Computed values

## methylated amorphous SiO2 (a model of SiOCH), with 2.8 Si-CH3 and 1.4 OH per nm², carrying the product of O-H* + Ru(EtCp)2 → O-Ru(EtCp)* + EtCpH, reaction Ru(EtCp)* + H2 → RuH(EtCp)* + H* (with that H on an atom that held the fragment), supercell area 1.45 nm², p_gas = 10 Pa
transition-state theory on optB88-vdW//r2SCAN+rVV10 results
remark: not checked against measurements; one patch of a glass that a learned potential made; the precursor's own reaction is doubtful; the product can fall back, so it assumes a further step that takes 1 s; the slab may have a lower form
common logarithm of the net per-site reaction rate in s⁻¹ at 150 °C, competition from other reactions ignored: -17.9
common logarithm of the net per-site reaction rate in s⁻¹ at 250 °C, competition from other reactions ignored: -16.4
common logarithm of the net per-site reaction rate in s⁻¹ at 350 °C, competition from other reactions ignored: -15.4
common logarithm of the net per-site reaction rate in s⁻¹ at 450 °C, competition from other reactions ignored: -14.7

## bare (0001) face of ruthenium, reaction RuO4 → RuO3* + O* at a full inhibitor layer of trimethylamine (bound by NMe3 → C3H8N* + ½ H2; 3.2 per nm²), less one molecule per cell,, supercell area 1.57 nm², p_gas = 10 Pa
transition-state theory on optB88-vdW//r2SCAN+rVV10 results
remark: not checked against measurements; an unconfirmed saddle; its electronic state is in doubt; with estimated vibrations
common logarithm of the net per-site reaction rate in s⁻¹ at 150 °C, competition from other reactions ignored: 4.3
common logarithm of the net per-site reaction rate in s⁻¹ at 250 °C, competition from other reactions ignored: 4.2
common logarithm of the net per-site reaction rate in s⁻¹ at 350 °C, competition from other reactions ignored: 4.1

## bare (110) face of tungsten, reaction [C2H3O2]* + HfCp2Cl2 → Cl* + [C2H3O2]Hf(C5H5)2Cl* (HfCp2Cl2 = dichlorobis(cyclopentadienyl)hafnium) at a full inhibitor layer of acetic acid (bound by AcOH → C2H3O2* + ½ H2; 7.4 per nm²), less one molecule per cell,, supercell area 1.48 nm², p_gas = 10 Pa
transition-state theory on rev-vdW-DF2//r2SCAN+rVV10 results
remark: not checked against measurements; a structure isn't fully relaxed; an upper limit; from a constrained structure, not a true saddle; its electronic state is in doubt; the final products' energy is unknown; the true top may be higher; with estimated vibrations
common logarithm of the net per-site reaction rate in s⁻¹ at 150 °C, competition from other reactions ignored: -23.2
common logarithm of the net per-site reaction rate in s⁻¹ at 250 °C, competition from other reactions ignored: -19.2
common logarithm of the net per-site reaction rate in s⁻¹ at 350 °C, competition from other reactions ignored: -16.3

## bare Cu(111), reaction RuO4 → RuO3* + O* at a full inhibitor layer of benzotriazole (bound by benzotriazole → C6H4N3* + ½ H2; 4.7 per nm²), 1.48 nm² cell, gas at 10 Pa
transition-state theory on r2SCAN+rVV10 results
remark: not checked against measurements; from a constrained structure, not a true saddle; the adsorbed precursor is ionized, so this holds only at about one per cell; the inhibitors move aside, over an unknown barrier; the rate leaves out the wait in a deeper state, so may be far too fast; the top may be a constrained point on the way into the layer; with estimated vibrations
common logarithm of the net per-site reaction rate in s⁻¹ at 150 °C, competition from other reactions ignored: -8.2
common logarithm of the net per-site reaction rate in s⁻¹ at 250 °C, competition from other reactions ignored: -6.5
common logarithm of the net per-site reaction rate in s⁻¹ at 350 °C, competition from other reactions ignored: -5.3